[r²SCAN] reduced-density amorphous InGaZnO4 (ρ = 5.24 g cm⁻³), O atom (bonded to 2 In and 1 Ga; 3.60 Å from the defect) at an O vacancy (charge 0; the missing O was bonded to 1 In, 1 Ga and 1 Zn; nearest metals Ga at 1.5 Å, In at 1.9 Å, Zn at 3.0 Å, Zn at 3.4 Å and Zn at 3.7 Å) (remark: such values missed their lab check; a learned potential made the glass): oxygen-17 quadrupolar coupling C_Q = 4.54 MHz, asymmetry parameter of the nuclear quadrupole interaction = 0.46